Computed values

Q: What does r²SCAN give for an O atom (bonded to 1 In, 1 Ga and 1 Zn; to 2 In and 1 Ga without the defect; 2.22 Å from the defect) at an O vacancy holding one H (charge +1; as H on metal; the missing O was bonded to 1 In and 3 Zn; nearest metals Zn at 1.9 Å, Zn at 2.3 Å, In at 2.6 Å, Zn at 2.9 Å and Ga at 3.2 Å) in InGaZnO4 (amorphous, quench rate = 270 K/ps) (remark: such values missed their lab check; a learned potential made the glass; includes a lasting rearrangement of the glass)?
A: The C_Q(¹⁷O) is 3.84 MHz and the EFG tensor asymmetry is 0.36.